Simulation summary

Hf2NiSi2 (C2/m)
functional: SevenNet-0 (machine-learned potential)
remark: without LO-TO splitting
highest phonon wavenumber at q = 0 (without LO–TO splitting): 399 cm^-1

Ti4WRu3 (P4/mmm)
functional: PBEsol
remark: without LO-TO splitting
highest phonon wavenumber at q = 0 (without LO–TO splitting): 364 cm^-1

Mg6RhAg (I4/mmm)
functional: PBEsol
remark: without LO-TO splitting
highest phonon wavenumber at q = 0 (without LO–TO splitting): 267 cm^-1

Ta2AuAl (P4/mmm)
functional: BEEF-vdW
remark: without LO-TO splitting
highest phonon wavenumber at q = 0 (without LO–TO splitting): 349 cm^-1

monoclinic Ba₂GeBi₂ (C2/m, No. 12)
functional: PET-OMAD-S+D3(BJ) (machine-learned potential)
remark: without LO-TO splitting
highest phonon wavenumber at q = 0 (without LO–TO splitting): 177 cm^-1

trigonal TiTa₂Mo₆ (P3̄1m, No. 162)
functional: PBEsol
remark: without LO-TO splitting
highest phonon wavenumber at q = 0 (without LO–TO splitting): 260 cm^-1

rhombohedral Rb₄BeP₂ (R3̄m, No. 166)
functional: PET-MAD-S 1.6 (machine-learned potential)
remark: without LO-TO splitting
highest phonon wavenumber at q = 0 (without LO–TO splitting): 850 cm^-1

tetragonal SrCu₂SiS₄ (I4̄2m, No. 121)
functional: PET-OMat-S (machine-learned potential)
remark: without LO-TO splitting
highest phonon wavenumber at q = 0 (without LO–TO splitting): 500 cm^-1